Computed values

Q: What does PBE0-D3(BJ)/SMD//B3LYP-D4 give for the aqueous cleavage of the Si-O bond of SiF3-OSi(OH)3 (a cluster model of SiO2) by H3PO4 with H3O⁺ (3 further explicit waters, etchant at 1 mol/L, its parts already together, associative path) (remark: this method missed its lab check; in ωB97M-V/SMD it lies below a neighboring minimum, so is no barrier from that side; a structure keeps a stray imaginary mode; the vibrations don't confirm a saddle)?
A: The TS3 free energy referenced to the free reactants (H transfer, 25 °C) is 47.9 kJ mol⁻¹.

Q: What does LAK on r2SCAN geometries give for ZnO (P63mc) at a doping level of 1.2×10²¹ cm⁻³ (2.78% substitution of Zn by Mn) (neutral dopants in a periodic supercell, undoped r2SCAN lattice parameters, without SOC) (remark: not checked against measurements)?
A: The shift of the valence band maximum on doping, referenced to the host atomic cores is -0.054 eV, the VBM spectral weight is 82 %, the atom-projected weight of Mn at the valence band edge E$_{V}$ is 1.7 %, the minority-minus-majority spin splitting of the valence band maximum (VBM) is 0.047 eV, the E$_{C}$(doped) − E$_{C}$(undoped) with the host cores aligned is 0.033 eV and the spectral weight P$_{Km}$(k) of the conduction band edge state is 99 %.

Task: estimate the harmonic transition-state theory on RPBE//rev-vdW-DF2 result for Cl loss from SiH$_{2}$Cl$_{2}$* to give SiH$_{2}$Cl* and Cl* on the Si-terminated (110) facet of Mo$_{3}$Si already carrying 5.9 I adatoms per nm² (1.35 nm² surface supercell) (remark: an adsorbed state may be short-lived; the saddle has no imaginary mode on a rigid slab; the layer rearranges into a higher form than its reference, and a lower one may exist; DFT didn't follow the whole path; the reactant is unbound in this method, so this means little).
Answer: log10 k$_{f}$(200 °C) in s⁻¹ -20.4, log10 k$_{f}$(300 °C) in s⁻¹ -14.9 and log10 k$_{f}$(400 °C) in s⁻¹ -11.0

Q: What does DFT (r2SCAN) give for Ag$_\text{i}$ migration in Ni$_{2}$Si (space group Pnma) (lattice parameters b < a < c)?
A: The Q$_{Bader}$(Ag), lowest-energy state is -0.07 e, the magnetic moment of Ag in the lowest-energy state is 0 Bohr magnetons, the relaxation volume in the lowest-energy state is 25.4 Å^3, the shortest Ag-Si distance in the lowest-energy state is 2.49 Å and the shortest Ag-Ni distance in the lowest-energy state is 2.64 Å.